We ran TASK on interstitial C near the interface of SiO2 on 4H-SiC(11-20) (0.7 Å into the 4H-SiC from interface 2, bonded to 1 C + 3 Si at charge +2, bonded to 1 C + 3 Si at charge -2) (remark: one site in one model; includes a wider rearrangement of the stack; the defect moves or rebonds away from this site; its depth differs with its charge; the same calculation in HSE06 missed its lab check) and found that its ε(+1/0) − E_VBM, 4H-SiC is 1.28 eV. When interstitial C near the interface of Al2O3 on 4H-SiC(0001) (1.0 Å into the amorphous Al2O3 from interface 1, the Si face, (0001), of 4H-SiC against Al2O3, bonded to 1 O + 1 Si at charge +2, bonded to 1 Al + 1 H + 1 O + 1 Si at charge -2) is calculated with HSE06 (remark: one site in one model; includes a wider rearrangement of the stack; the defect moves or rebonds away from this site; this method missed its lab check), the ε(0/-1) − E_VBM, 4H-SiC is 2.10 eV, the 0/-1 charge-transition level with respect to the 4H-SiC CBM, positive below it is 1.04 eV, the (0/-1) charge transition level above the VBM of amorphous Al2O3 is 3.81 eV and the trap level (0/-1) below E_C of a-Al2O3 is 1.63 eV.